Computed values

At the DFT-r2SCAN level, the calcium copper sulfide CaCu3S3 (space group R-3, #148) shows a magnetic moment of 0.00 μB per atom.